When MnTiCd2O6 in No. 123 is calculated with revPBE, the total magnetic moment per atom is 0.30 μB/atom.

When Cr2F5 (chromium(II,III) fluoride) in No. 15 (ferromagnetic (001) sheets with alternating magnetization) is calculated with DFT (PBE), the total magnetic moment per atom is 0.00 μB/atom.

When Co7Mo4V2 in No. 166 is calculated with DFT (PBE), the total magnetic moment per atom is 0.00 μB/atom.

When TaV3O8 in Amm2 (+0.5% uniaxial strain along [010]) is calculated with DFT (PBEsol), the total magnetic moment per atom is 0.33 μB/atom.

We ran DFT-LDA on Os2LiK2O6 in No. 148 and found that its total magnetic moment per atom is 0.09 μB/atom.

When AlCr2As in No. 4 (+3% (100) biaxial strain) is calculated with rSCAN, the total magnetic moment per atom is 0.81 μB/atom.

We ran WC on FeSrCO2 in No. 123 and found that its total magnetic moment per atom is 0.33 μB/atom.

We ran LDA+U on MnBr2 (manganese bromide) in No. 12 (-0.8% (001) biaxial strain) and found that its total magnetic moment per atom is 0.00 μB/atom.

We ran RPBE on NbTa2VS8 in No. 47 and found that its total magnetic moment per atom is 0.13 μB/atom.

We ran DFT (r2SCAN) on Cs4CoGe2O7 in P-1 and found that its total magnetic moment per atom is 0.21 μB/atom.

When Mo2AgTe4 in Fd-3m is calculated with revTPSS, the total magnetic moment per atom is 0.69 μB/atom.

When FeTiSr2O6 in No. 225 (ε = +3% along [110], all other strain components zero) is calculated with DFT (PBEsol) (remark: doubtful), the total magnetic moment per atom is 0.20 μB/atom.